First-principles data

formula, system, theory, remark, ¹¹B isotropic HFCC [MHz], b(¹¹B) (A∥ = a + 2b) [MHz]
zinc-blende BN, "V(B)–C(B) pair, charge 0, spin 1, about Cs symmetry, nucleus: B with 4 N at 1.51 to 1.58 Å, 1.51 Å from the atom with the most spin", HSE06, in a test radical the isotropic part was over 25% off the all-electron value, -8.57, 1.16